Calculated properties

- Zr$_2$CuIn [No. 139]: DFT (r2SCAN) ε$_2$^inter(0.5 eV) 66, ε$_2$^inter(0.75 eV) 49, ε$_2$^inter(1 eV) 41, ε$_2$^inter(1.25 eV) 27, ε$_2$^inter(1.5 eV) 20, ε$_2$^inter(2 eV) 16
- Ca$_2$Pt$_4$AlGe$_3$ [No. 115]: DFT (r2SCAN) ε$_2$^inter(0.5 eV) 85, ε$_2$^inter(0.75 eV) 61, ε$_2$^inter(1 eV) 34, ε$_2$^inter(1.25 eV) 23, ε$_2$^inter(1.5 eV) 18, ε$_2$^inter(2 eV) 12